{"formula": "underdense amorphous InGaZnO4 of density 5.24 g/cm³", "case": "O atom (bonded to 3 In and 1 Ga; to 2 In and 1 Ga without the defect; 3.19 Å from the defect) at an O vacancy holding one H (charge +1; as H on metal; the missing O was bonded to 1 In, 1 Ga and 1 Zn; nearest metals Zn at 1.8 Å, In at 2.0 Å, Ga at 2.8 Å, Zn at 3.0 Å and Zn at 3.3 Å)", "xc": "r2SCAN", "remark": "not checked against measurements; a learned potential made the glass; the structure isn't a minimum in HSE06; without the cell's charged background, about 0.2 eV higher per unit of positive charge; with the core hole its sign may differ", "initial-state contribution to the O 1s binding energy shift from the average over O atoms in the defect-free film [eV]": 0.84, "initial-state contribution to the O 1s binding energy shift, referenced to the same atom with no defect present [eV]": 0.17}